{"compound": "clean silicon (001) surface with a 2×1 reconstruction", "system": "neutral Te atom on Si's site, 2.36 nm² simulation cell", "method": "RPBE//r²SCAN+rVV10", "remark": "r2SCAN+rVV10 missed its lab check; a structure isn't fully relaxed; includes a rearrangement of the surface; may include the trapping of the dopant's carrier", "segregation energy from the ninth atomic layer to the top atomic layer (negative if favourable) [eV]": -3.28, "segregation energy from the ninth atomic layer to the third atomic layer (under a dimer row) (negative if favourable) [eV]": -0.71, "segregation energy from the ninth atomic layer to the fourth atomic layer (under a dimer row) (negative if favourable) [eV]": -1.24}
{"compound": "clean Si(001)-(2×1) under −3.0% biaxial strain", "system": "neutral Ga atom on Si's site, 2.22 nm² simulation cell", "method": "HSE06-D3(BJ)//r²SCAN+rVV10", "remark": "r2SCAN+rVV10 missed its lab check; its electronic state is in doubt; may include the trapping of the dopant's carrier", "segregation energy from the ninth atomic layer to the top atomic layer (negative if favourable) [eV]": -1.24, "segregation energy from the ninth atomic layer to the second atomic layer (negative if favourable) [eV]": -0.60, "segregation energy from the ninth atomic layer to the third atomic layer (between the dimer rows) (negative if favourable) [eV]": -0.26, "segregation energy from the ninth atomic layer to the third atomic layer (under a dimer row) (negative if favourable) [eV]": -0.59, "segregation energy from the ninth atomic layer to the fourth atomic layer (between the dimer rows) (negative if favourable) [eV]": -0.18, "segregation energy from the ninth atomic layer to the fourth atomic layer (under a dimer row) (negative if favourable) [eV]": -0.22}